First-principles data

r2SCAN gives ZnCuSe2 (R3m) a C11 of 108 GPa, a C12 of 54.1 GPa, a C13 of 47.5 GPa, a C33 of 112 GPa, a C44 of 17.5 GPa and a C14 of -8.2 GPa.
r2SCAN+U predicts that MgFeSi2O6 (C2/c) has a C44 of 68.9 GPa, a C55 of 60.9 GPa, a C66 of 34.6 GPa, a C15 of 24.4 GPa, a C25 of 5.8 GPa and a C35 of 2.8 GPa.
r2SCAN+rVV10 gives LaBaTe4 (C2/m) a C11 of 46.8 GPa, a C12 of 20.1 GPa, a C13 of 28.1 GPa, a C22 of 111 GPa, a C23 of 22.4 GPa and a C33 of 50.8 GPa.
r2SCAN predicts that AlFe2Zr2 (Immm) has a C11 of 186 GPa, a C12 of 87.3 GPa, a C13 of 96.9 GPa, a C22 of 223 GPa, a C23 of 58.6 GPa and a C33 of 169 GPa.